| Formula | System | Theory | Remark | Energy of the molecular precursor state relative to the gas-phase molecule plus the empty glass [eV] |
|---|---|---|---|---|
| amorphous phase of Y2Si2O7 | reaction Y-O + NH3 → Y-NH2 + H-O of one molecule with one Y-O bond, at one 2.37 Å bond picked as typical, with the attacked Y bonded to 7 O, and the leaving O to 1 Si and 2 Y at angles of 87° and 129° to the bond | rev-vdW-DF2 on r²SCAN+rVV10 geometries | not checked against measurements; a learned potential made the glass; other bonds change too; the search is unsure in glasses with a metal | 1.87 |
| amorphous phase of WO3 | reaction W-O + NH3 → W-NH2 + H-O of one molecule with one W-O bond, at one 1.93 Å bond picked as typical, with the attacked W bonded to 6 O, and the leaving O to 2 W at an angle of 109° to the bond | r²SCAN on r²SCAN+rVV10 geometries | not checked against measurements; a learned potential made the glass; its cells are open ones, with large voids; the search is unsure in glasses with a metal | -0.59 |
| amorphous phase of La2O3 | reaction La-O + NH3 → La-NH2 + H-O of one molecule with one La-O bond, at one 2.34 Å bond picked as typical, with the attacked La bonded to 7 O, and the leaving O to 4 La at angles of 96°, 102° and 102° to the bond | rev-vdW-DF2 on r²SCAN+rVV10 geometries | not checked against measurements; a learned potential made the glass; other bonds change too; the search is unsure in glasses with a metal | -0.06 |
| amorphous phase of GeSe | reaction Ge-Ge + CH3OH → Ge-OCH3 + H-Ge of one molecule with one Ge-Ge bond, at one 2.52 Å bond picked for a low transition state and for a low product, with the attacked Ge bonded to 3 Se and 1 Ge, and the leaving Ge to 2 Se and 2 Ge at angles of 96°, 102° and 140° to the bond | rev-vdW-DF2 on r²SCAN+rVV10 geometries | not checked against measurements; a learned potential made the glass | 0.00 |